Calculated properties

| crystal | space group | method | remark | energy of formation [eV/atom] | lab value |
|---|---|---|---|---|---|
| LaPt₄Ag | P6̄m2, #187 | HSE | doubtful: it includes the strain energy of another functional's geometry | -0.73 | - |
| RuSn₂ | I4/mcm, #140 | RPA@r2SCAN | - | -0.20 | - |
| CaLaAuZn | F4̄3m, #216 | GGA-PBEsol | - | -0.52 | - |
| Sr₂CdI₆ | P3̄1m, #162 | PET-OMat-S+D3(BJ) (machine-learned potential) | - | -1.62 | - |
| PbGe3 | P-4m2 | LAK | - | 0.17 | - |
| InAl₄P₄N | R3m, #160 | PET-MAD-S 1.6+D3(BJ) (machine-learned potential) | - | -0.57 | - |
| TiMo₂Sb | P4₂/mmc, #131 | BEEF-vdW | - | -0.17 | - |
| NiAs-type titanium monosulphide | - | mBEEF | - | -1.42 | formation enthalpy -65 kcal/mol, or -1.41 eV/atom (298 K) |
| In₃TeSeS | P3m1, #156 | rev-vdW-DF2 | - | -0.41 | - |
| strontium tin oxide | Imma, #74 | r²SCAN | - | -2.48 | - |
| Nb₄TaMo | P3̄m1, #164 | HSE | - | -0.04 | - |
| WV₂S₂Se₄ | Cm, #8 | r²SCAN | doubtful: it includes the strain energy of another functional's geometry | -0.83 | - |
| CsRbThSrS4 | P2/m | mBEEF | - | -2.02 | - |
| Y3RuNi2 | P4/mmm | optB88-vdW | doubtful: it includes the strain energy of another functional's geometry | -0.47 | - |
| LaNiCuGa | R3m | r2SCAN+rVV10 | - | -0.42 | - |
| Y₂Ir₂Ag | Immm, #71 | GGA-PBEsol | - | -0.60 | - |
| ordered Mo₀.₅W₀.₅Ni₄ | P4/m, #83 | GGA-PBEsol | - | -0.12 | - |
| W3S8O | Cmmm | HSE | - | 0.01 | - |
| Sc₂MoGa₃ | R3̄m, #166 | PET-OMAD-S (machine-learned potential) | - | -0.50 | - |
| ordered Hf₀.₂₅Zr₀.₇₅O₂ | C222, #21 | r2SCAN+D3(BJ)-ATM | - | -3.73 | - |
| YHfP₂ | R3̄m, #166 | GGA-PBEsol | - | -1.52 | - |
| Ta3Nb3Cd3Ag | Amm2 | optPBE-vdW | - | 0.14 | - |
| Ca₂BiI | R3̄m, #166 | vdW-DF-cx | doubtful: it includes the strain energy of another functional's geometry | -1.40 | - |
| V2GeN | P63/mmc | r²SCAN | - | -0.79 | - |